First-principles data

r2SCAN meta-GGA gives Sb on Ga's site in Ga7AlAs8 (space group F-43m) (an ordered alloy, on the 4a site with 4 As neighbours at a mean 2.46 Å) a Q_Bader(Sb), q = +2 of 0.58 e, a Q_Bader(Sb), q = +1 of 0.58 e and a Q_Bader(Sb), q = 0 of 0.58 e.